Calculated properties

[a mean-field microkinetic model on rev-vdW-DF2 (worse than guessing on published processes)] thermal ALD of Ni on Ni(111) from Ni(acac)2, then chd, doses: 10 Pa for 2 s then 100 Pa for 10 s, with 5 s purges, acac: acetylacetonate, chd: 1,3-cyclohexadiene (remark: this model missed its lab check; may miss an oxide, with no Hubbard U; the model has no sink for the precursor's carbon, so any that stays limits growth; self-limited growth, with solid C favoured): net Ni gain per ALD cycle at a substrate temperature of 300 °C = 0.46 atoms/nm²
[binary-encounter-Bethe (BEB) theory on G0W0 levels//ωB97X-D3(BJ)] gaseous Co(SiCl3)(CO), name: carbonyl(trichlorosilyl)cobalt (remark: not checked against measurements): total electron-impact ionization cross section at 10 eV = 0.166 Å², total electron-impact ionization cross section at 12 eV = 1.02 Å², total electron-impact ionization cross section at 15 eV = 3.71 Å², total electron-impact ionization cross section at 20 eV = 8.16 Å², total electron-impact ionization cross section at 30 eV = 14.3 Å², total electron-impact ionization cross section at 50 eV = 19.3 Å²